Simulation summary

rhombohedral MgZnTe2 (R3m, No. 160) by r²SCAN+rVV10 and r²SCAN => frequency ω of the strongest infrared-active mode 260 cm⁻¹, integrated molar absorption coefficient of the strongest IR band 316 km/mol, IR intensity summed over all modes 812 km/mol, highest polar LO phonon frequency 296 cm⁻¹
monoclinic Bi2ZnO4 (C2/m, No. 12) by r²SCAN+rVV10 and r²SCAN => frequency ω of the strongest infrared-active mode 115 cm⁻¹, integrated molar absorption coefficient of the strongest IR band 1226 km/mol, IR intensity summed over all modes 5838 km/mol, highest polar LO phonon frequency 592 cm⁻¹
MnInAlTe4 (I-4) by r²SCAN+rVV10 and PBEsol+U => frequency ω of the strongest infrared-active mode 314 cm⁻¹, integrated molar absorption coefficient of the strongest IR band 463 km/mol, IR intensity summed over all modes 1343 km/mol, highest polar LO phonon frequency 324 cm⁻¹
cotunnite-type lead bromide by r²SCAN+rVV10 and r²SCAN => frequency ω of the strongest infrared-active mode 51 cm⁻¹, integrated molar absorption coefficient of the strongest IR band 162 km/mol, IR intensity summed over all modes 448 km/mol, highest polar LO phonon frequency 151 cm⁻¹
tetragonal Y2MnO2Se2 (P-4m2, No. 115) by r²SCAN and HSE06 => frequency ω of the strongest infrared-active mode 381 cm⁻¹, integrated molar absorption coefficient of the strongest IR band 2640 km/mol, IR intensity summed over all modes 4779 km/mol, highest polar LO phonon frequency 592 cm⁻¹
rhombohedral CaIn2ZrO6 (R3, No. 146) by DFT-r2SCAN => frequency ω of the strongest infrared-active mode 409 cm⁻¹, integrated molar absorption coefficient of the strongest IR band 2646 km/mol, IR intensity summed over all modes 8476 km/mol, highest polar LO phonon frequency 650 cm⁻¹
tetragonal BaNd2ZnS5 (I4/mcm, No. 140) by DFT-r2SCAN => frequency ω of the strongest infrared-active mode 135 cm⁻¹, integrated molar absorption coefficient of the strongest IR band 1769 km/mol, IR intensity summed over all modes 4294 km/mol, highest polar LO phonon frequency 399 cm⁻¹
FeVMoO7 (P-1) by r²SCAN+U and HSE06 => frequency ω of the strongest infrared-active mode 690 cm⁻¹, integrated molar absorption coefficient of the strongest IR band 2532 km/mol, IR intensity summed over all modes 13030 km/mol, highest polar LO phonon frequency 1043 cm⁻¹
AuInS2 (R-3m) by DFT-r2SCAN => frequency ω of the strongest infrared-active mode 232 cm⁻¹, integrated molar absorption coefficient of the strongest IR band 647 km/mol, IR intensity summed over all modes 928 km/mol, highest polar LO phonon frequency 391 cm⁻¹
Ba2Gd(BO3)2Cl (P21/m) by r²SCAN and HSE06 => frequency ω of the strongest infrared-active mode 1181 cm⁻¹, integrated molar absorption coefficient of the strongest IR band 2046 km/mol, IR intensity summed over all modes 8934 km/mol, highest polar LO phonon frequency 1402 cm⁻¹
orthorhombic Cu2Sc2O5 (Pna21, No. 33) by r²SCAN and HSE06 => frequency ω of the strongest infrared-active mode 436 cm⁻¹, integrated molar absorption coefficient of the strongest IR band 1820 km/mol, IR intensity summed over all modes 7523 km/mol, highest polar LO phonon frequency 698 cm⁻¹
GeNb2O6 (R3) by DFT-r2SCAN => frequency ω of the strongest infrared-active mode 645 cm⁻¹, integrated molar absorption coefficient of the strongest IR band 3459 km/mol, IR intensity summed over all modes 17140 km/mol, highest polar LO phonon frequency 959 cm⁻¹